Calculated properties

NbMo3Se8 (Pm) by r2SCAN+rVV10 (remark: doubtful: it includes the strain energy of another functional's geometry) → E_f -0.68 eV/atom